DFT results

[PET-OMat-S (machine-learned potential)] Cu3AlS4 [I-42m], neutral Cu vacancy (site 2 of 2), 40-atom cell, from the pure elements: formation energy = 1.65 eV
[r2SCAN] Ti2Pd2InSb [Fdd2], neutral Pd-on-In antisite, 24-atom cell, from the pure elements: formation energy = 1.86 eV
[r2SCAN] LaTa4O12 [Im-3m], neutral H interstitial, 34-atom cell, from the pure elements: formation energy = 2.62 eV
[r2SCAN+D4] In2GaAl3Sb6 (indium gallium aluminum antimonide) [Pmm2, no. 25], neutral Ga antisite on the In site, supercell size: 48 atoms, reference: pure elements: formation energy = 0.02 eV
[PET-OMAD-S (machine-learned potential)] MoPt2SiGe2 [Pmc2_1, no. 26], neutral C in an interstitial position, supercell size: 24 atoms, reference: pure elements: formation energy = 2.23 eV
[HSE06] Sr2ScTiO6 (strontium scandium titanium oxide) [C2/m, no. 12], neutral O self-interstitial, supercell size: 30 atoms, reference: pure elements (remark: doubtful: it includes the strain energy of another functional's geometry): formation energy = -0.58 eV
[SevenNet-0 (machine-learned potential)] NbWMo2Co12 [Imm2], neutral Mo-on-Co antisite (site 1 of 6), 32-atom cell, from the pure elements: formation energy = 0.58 eV
[N12] Hf5Cu3 [P4/mmm], neutral Cu vacancy (13-fold site), 32-atom cell, Hf-rich (remark: doubtful: it includes the strain energy of another functional's geometry): formation energy = 1.08 eV